DFT results

Formula & Space group & Case & Method & Remark & Result \\
\hline
vitreous SiO$_2$ & - & one CO molecule, at one cell's bottleneck, in a ring of 7 Si and 7 O atoms, centred 2.22 Å from the nearest atom of the undisturbed glass, closest contact O to O 2.55 Å, at the transition state & r2SCAN+rVV10 & a learned potential made the glass & Bader charge of the molecule -0.02 e; bond length in the molecule 1.136 Å; largest displacement of an atom of the glass 0.30 Å; strain energy of the glass 0.26 eV \\
InGaZnO$_4$ & P2/m, No. 10 & nearest-neighbor W$_\text{In}$–Va$_\text{Zn}$ pair, Ga and Zn ordered in rows, charge +2, spin 1/2, on the In site with 6 O at a mean 2.19 Å, about C1 symmetry, nucleus: Ga with 4 O at 1.85 to 1.88 Å, 2.54 Å from the atom with the most spin & DD-PBE0 on HSE06 geometries & not fully relaxed; the isotropic part lacks core polarization & isotropic ⁶⁹Ga hyperfine coupling a -48.9 MHz; axial ⁶⁹Ga hyperfine coupling b (A∥ = a + 2b) 0.76 MHz \\
a free-standing (112) film of 7 cation layers cut from tetragonal (P42/nmc) HfO2 & - & indexed on a 3.6 × 3.6 × 5.2 Å cell, bare & r2SCAN+rVV10 & not checked against measurements; the film left that phase as it relaxed, and what it became depends on the search & effective coordination number in cation layer 1 (counted from the face with the higher vacuum level) 5.2; effective coordination number in cation layer 2 (counted from the face with the higher vacuum level) 5.8; effective coordination number in cation layer 3 (counted from the face with the higher vacuum level) 6.6; effective coordination number in cation layer 4 (counted from the face with the higher vacuum level) 6.3; effective coordination number in cation layer 5 (counted from the face with the higher vacuum level) 6.6; effective coordination number in cation layer 6 (counted from the face with the higher vacuum level) 5.8 \\
anatase TiO$_2$ & I4$_1$/amd, No. 141 & Ge$_\text{Ti}$ center, lowest-energy configuration for each charge state & DD-r2SCAN & not checked against measurements & transition level above valence band (+1/0) 0.81 eV; pressure coefficient of the transition level's height above the valence band (+1/0) -12 meV/GPa; pressure coefficient of the transition level's depth below the conduction band (+1/0) 11 meV/GPa \\
2H-MoS$_2$ & P6$_3$/mmc, No. 194 & Si$_\text{S}$ center & HSE06 & a charge may not be stable & lowest stable charge -2 e \\
alpha-Al$_2$O$_3$ & R$\bar{3}$c, No. 167 & Cu$_\text{i}$ center, charge 0, spin 1/2, about C1 symmetry, nucleus: O with 3 Al at 1.80 to 1.89 Å and 1 Cu at 2.03 Å, 2.45 Å from the atom with the most spin & PBEsol on HSE06 geometries & this charge is never the stable one & isotropic ¹⁷O hyperfine coupling a -173 MHz; axial ¹⁷O hyperfine coupling b (A∥ = a + 2b) -15.9 MHz; net spin on the atom (in its Voronoi cell) 0.112 electrons \\
the bcc Mo(110) / FeB-type HfSi(010) junction & - & listed from the bottom up, matched at 10:2 surface cells, strained by up to 2.8%, each crystal's close-packed rows turned from the last one's by 4° & PBEsol + Landauer transport & the same calculation in r2SCAN missed its lab check on sharp joins of pure metals; an idealized interface; may not be converged; a lower structure may exist & specific resistance 5.84 fΩ m²; mean electron reflection probability (incident from the lower Mo) 89.6 %; mean electron reflection probability (incident from the upper HfSi) 53.3 %; Landauer conductance per area 0.1225 ×10¹⁵ S/m² \\
dissociative electron attachment to gas-phase SbO$_2$Br yielding O⁻ and SbOBr & - & - & ωB97M-V//ωB97X-D3(BJ) & not checked against measurements & thermochemical threshold energy at 0 K 0.63 eV \\
the aqueous conversion of [Zn(H3SiO4)(H2O)5]⁺ (octahedral, singlet, ligand bound by 1 O, protonated at O ×3) to [Zn(H3SiO4)(H2O)4]⁺ (trigonal bipyramidal, singlet, ligand bound by 1 O, protonated at O ×3) & - & balanced by liquid water; ligand, in any protonation state: silicate & LC-ωPBE-D3(BJ)/SMD//B3LYP-D4 with no outer waters & not checked against measurements & standard Gibbs energy change at 25 °C 0.5 kJ/mol \\
gas-phase reaction WCl5(OEt) → WCl5 + OEt & - & - & a collision-limit estimate on ωB97M(2)//PBE0-D3(BJ) & not checked against measurements; spin-orbit coupling is treated only roughly & log10 of an upper bound on the high-pressure rate constant in s⁻¹ (200 °C) -11.3; log10 of an upper bound on the high-pressure rate constant in s⁻¹ (300 °C) -5.8; log10 of an upper bound on the high-pressure rate constant in s⁻¹ (400 °C) -2.0 \\
Al(Me-amd)(CH3)2 adsorbed on Ru(0001) & - & Me-amd: N,N'-dimethylacetamidinate & rev-vdW-DF2 & a bond is so stretched that an adsorbate may be little more than its pieces; some starts fell apart, so it may be short-lived & longest Al-N bond length within the adsorbate 2.47 Å; longest C-N bond length within the adsorbate 1.47 Å; C-C bond length within the adsorbate 1.51 Å \\
AlH(N(CH3)3) adsorbed on Co(0001) & - & - & rev-vdW-DF2 & this method missed its lab check & formation energy (against Al(s), CH4(g), NH3(g) and H2(g)) 0.54 eV \\
amorphous In-Ga-Zn oxide (In:Ga:Zn = 2:1:2) & - & O atom (bonded to 1 In, 1 Ga and 1 Zn; 2.68 Å from the defect) at interstitial H (charge -1; as H on metal; nearest metals In at 1.8 Å, In at 2.0 Å, In at 3.0 Å, Ga at 3.0 Å and Zn at 3.2 Å) & r2SCAN & not checked against measurements; a learned potential made the glass; usually not the lowest form at this charge; without the cell's charged background, about 0.2 eV higher per unit of positive charge; with the core hole its sign may differ & initial-state O 1s binding-energy shift (relative to its element's mean in the defect-free film) -0.57 eV; initial-state O 1s binding-energy shift (relative to the same atom without the defect) -0.07 eV \\
Ge(111), with one H on each top Ge atom & - & etch step (*Ge)3GeH + HF(g) → (*Ge)2GeHF + *GeH (HF breaking the Ge-Ge back bond), 1.25 nm² cell & HSE06-D3(BJ)//r2SCAN+rVV10 & its k-points omit Γ, so the gap may be too wide & calculated gap of the thin slab with its surface states (before the step) 1.82 eV; highest occupied level of the slab (before the step, relative to vacuum) -4.86 eV; lowest unoccupied level of the slab (before the step, relative to vacuum) -3.04 eV; calculated gap of the thin slab with its surface states (at the transition state) 1.80 eV; calculated gap of the thin slab with its surface states (with the products adsorbed) 1.81 eV \\
polar orthorhombic (Pca21) ZrO2 with Ca on 3.12% of the cation sites and compensating vacancies on 1.56% of the O sites & - & (001) film at -1% biaxial strain, one quasi-random Zr31CaO63 cell, lowest unconstrained path found for polarization reversal in 32 formula units & HSE06 on r2SCAN+rVV10 geometries & not checked against measurements & switching barrier 26.7 meV per formula unit \\
diamond cubic Si & Fd$\bar{3}$m, No. 227 & nearest-neighbor B$_\text{Si}$–Fe$_\text{i}$ pair, charge +1, spin 2, about Cs symmetry, nucleus: Si with 4 Si at 2.36 to 2.40 Å and 1 Fe at 2.87 Å, 2.87 Å from the atom with the most spin, mean of 2 alike & DD-PBE0 on HSE06 geometries & the isotropic part lacks core polarization & isotropic ²⁹Si hyperfine coupling a -5.97 MHz; axial ²⁹Si hyperfine coupling b (A∥ = a + 2b) -0.60 MHz \\
(0001) face of β-Si$_3$N$_4$ bearing 6.0 NH$_2$ and 6.0 NH per 100 Å² & - & reaction N-H* + SiH2(NEt2)2 → N-SiH(NEt2)2* + H2 (first ligand exchange), simulation box cross-sectional area: 1.50 nm2 & transition-state theory on HSE06-D3(BJ)//r2SCAN+rVV10 & r2SCAN+rVV10 missed its lab check on barriers & log10 of the rate constant of crossing the barrier in s⁻¹ (from the adsorbed state, 100 °C) -5.1; log10 of the rate constant of crossing the barrier in s⁻¹ (from the adsorbed state, 200 °C) -1.5; log10 of the rate constant of crossing the barrier in s⁻¹ (from the adsorbed state, 300 °C) 0.8; log10 of the rate constant of crossing the barrier in s⁻¹ (from the adsorbed state, 400 °C) 2.5 \\
polar orthorhombic (Pca2_1) Hf$_{0.5}$Zr$_{0.5}$O$_2$, La on 3.12% of cation sites, Al on 3.12% of cation sites, compensating O vacancies on 1.56% of O sites & - & unstressed, one Hf$_{15}$Zr$_{15}$LaAlO$_{63}$ SQS, uniform polarization inversion, SA-type oxygen displacement across the cation planes, Pbcm structure on the path & r2SCAN & not checked against measurements & switching barrier 151.2 meV per formula unit; energy of the reversed state relative to the start, with the dopants left in place 2.6 meV per formula unit; spontaneous polarization (half the charge switched along c) 68.9 μC/cm² \\
CuAu-type In$_{0.5}$Ga$_{0.5}$As & - & nearest-neighbor H$_\text{i}$–H$_\text{i}$ pair, In and Ga in alternate (001) planes (the real alloy is mostly random), charge 0, atom: Ga with 4 As at 2.46 to 2.48 Å, 5.1 Å from the defect & r2SCAN ΔSCF & such values missed their lab check, which had only other elements; one k-point can split like atoms by about 0.3 eV & core-level Ga 2p binding-energy shift (relative to the perfect crystal) -0.04 eV; initial-state part of the Ga 2p shift (relative to the perfect crystal) -0.04 eV; final-state (screening) part of the Ga 2p shift (relative to the perfect crystal) 0.00 eV \\
C-type Sc$_2$O$_3$ & - & B$_\text{O}$ center & DD-RSH-CAM & this charge state isn't settled & distance from the B atom to its nearest neighbour, O (charge +5) 1.46 Å; displacement of the B atom from the lattice site (charge +5) 2.51 Å; distance from the B atom to its nearest neighbour, O (charge +4) 1.46 Å; displacement of the B atom from the lattice site (charge +4) 2.61 Å; distance from the B atom to its nearest neighbour, O (charge +3) 1.38 Å; displacement of the B atom from the lattice site (charge +3) 2.07 Å \\
As dangling bond (backed by one As, one Ga and one In) with added F near the interface of Al2O3 on As-terminated In0.5Ga0.5As(001) & - & in the In$_{0.5}$Ga$_{0.5}$As, 0.9 Å away from interface 1 with Al$_2$O$_3$, top (001) face, arsenic termination & TASK & one site in one model; a lower structure may be missing; the passivant doesn't stay bonded at the defect; the defect moves or rebonds away from this site; the same calculation in HSE06 missed its lab check & transition level above valence band of In0.5Ga0.5As (-1/-2) 0.26 eV \\
otherwise hydrogen-covered 4H-SiC(0001) & - & reaction NH2* → NH* + H* (decomposition of an adsorbed fragment; the group's H moves to a surface Si atom that is two bonds from its site) at two neighbouring top atoms (Si-NH2 and bare Si), slab model with a 0.98 nm² lateral cell & rev-vdW-DF2//r2SCAN+rVV10 & r2SCAN+rVV10 missed its lab check on barriers & activation barrier 1.64 eV; reverse barrier 0.54 eV \\
gas-phase abstraction pathway from CoCl$_2$ + SiH$_3$ to CoCl + SiH$_3$Cl & - & - & r2SCAN-D4//ωB97X-D3(BJ) & the same calculation in ωB97M-V missed its lab check on transition metals' reaction enthalpies & reaction enthalpy at 298 K -33.0 kJ/mol \\
a-Ta$_2$O$_5$ with 4.7 surface OH sites per nm² & - & band of the bend of OH bonded to Ta (the highest in wavenumber of 3 such; one mode per cell), computational cell 1.3 nm² in area & rev-vdW-DF2 & such values missed their lab check in r2SCAN+rVV10; one small patch, and a learned potential made the glass & harmonic wavenumber 853 cm-1 \\
amorphous In-Ga-Zn-O (In:Ga:Zn = 3:1:1) & - & O atom (bonded to 1 In, 1 Ga and 1 Zn; 2.19 Å from the defect) at interstitial H (charge -1; as H on metal; nearest metals Zn at 1.7 Å, In at 1.9 Å, Zn at 2.5 Å, Ga at 3.0 Å and In at 3.1 Å) & HSE06 on r2SCAN geometries & such values missed their lab check; a learned potential made the glass; usually not the lowest form at this charge & quadrupole coupling C_Q of ¹⁷O 5.24 MHz \\
transfer of CH$_2$C(CH)CH$_2$ from adsorbed Ru(CH$_2$C(CH)CH$_2$) onto the Al-terminated RuAl(100) surface leaving Ru as an adatom & - & - & rev-vdW-DF2 & this method missed its lab check & activation barrier from the adsorbed reactant 0.81 eV \\
gas-phase reaction MoCpEt(CO)3 + NH3 → MoEt(NH2)(CO)3 + CpH & - & - & transition-state theory on r2SCAN-D4//PBE0-D3(BJ) & not checked against measurements; the saddle lies below the separated products; the barrier from the reactants' complex may be much higher & log10 of the rate per molecule in s⁻¹ under 100 Pa of the co-reactant (200 °C) -15.6; log10 of the rate per molecule in s⁻¹ under 100 Pa of the co-reactant (300 °C) -12.4; log10 of the rate per molecule in s⁻¹ under 100 Pa of the co-reactant (400 °C) -10.2 \\
rutile SnO2 & P42/mnm & N on O's site, charge +3, spin 1, about C1 symmetry, nucleus: O with 3 Sn at 2.06 to 2.15 Å, 2.7 Å from the atom with the most spin & r2SCAN on HSE06 geometries & this charge is never the stable one & quadrupole coupling eQVzz/h of ¹⁷O 6.45 MHz; net spin on the atom (in its Voronoi cell) 0.058 electrons \\
monoclinic (P21/c) ZrO2 with Sr on 3.12% of the cation sites and compensating vacancies on 1.56% of the O sites & - & clamped to the polar phase's (111) plane at +1% biaxial strain, in its own lowest orientation, one quasi-random Zr31SrO63 cell & r2SCAN+rVV10 & not checked against measurements & calculated band gap (counting any defect levels) 4.03 eV \\
amorphous-phase Ga$_2$O$_3$ & - & Ga atom (neighbours O at 1.83, 1.84, 1.86 and 1.86 Å; nearest metal Ga at 2.93 Å; 4.06 Å from the defect) at an O vacancy (charge +1; the missing O was bonded to 3 Ga; nearest metals Ga at 1.9 Å, Ga at 2.4 Å, Ga at 3.0 Å, Ga at 3.2 Å and Ga at 3.7 Å) & r2SCAN & a learned potential made the glass; this form is never the stable one in HSE06 & net s spin on the atom (in its PAW sphere) 0.002 electrons; net p spin on the atom (in its PAW sphere) 0.002 electrons; net d spin on the atom (in its PAW sphere) 0.001 electrons \\
rutile TiO$_2$ supercell (8 formula units) with 1 Pb and 2 Ta substituting for Ti atoms & - & energetically most favorable arrangement found, stress-free monoclinic cell (Cm) & r2SCAN+rVV10 & not checked against measurements & largest displacement of O from its ideal site 0.45 Å \\
SiGe (F-43m) with C replacing 3.7% of the Ge atoms (8.7×10²⁰ cm⁻³) & - & chemically ordered alloy, periodic neutral impurities, r2SCAN lattice of the undoped host, spin-orbit coupling neglected & r2SCAN & not checked against measurements & number of free carriers per dopant in the host's bands 0.00 \\